Calculated properties

According to RPBE//rev-vdW-DF2, the reaction Ru(EtCp)(dmpd)* → Ru(cyclo[C(CHCH3)CHCHCHCH])(dmpd)* + H* on Ru(0001) (dmpd: 2,4-dimethylpentadienyl) has a transition-state energy referenced to the vapour-phase reactant of 1.18 eV.
According to r²SCAN+rVV10//rev-vdW-DF2, the decomposition of surface-bound MoF6 to surface-bound MoF5 and F on Mo(110) already carrying 10.7 F adatoms per nm² (1.12 nm² cell) (remark: the same calculation in rev-vdW-DF2 missed its lab check on clean surfaces' barriers; the layer has a lower arrangement that the search missed; the layer rearranges into a higher form than its reference, and a lower one may exist; any barrier to entering the layer is left out; DFT didn't follow the whole path) has a transition-state energy referenced to the vapour-phase reactant of -2.24 eV.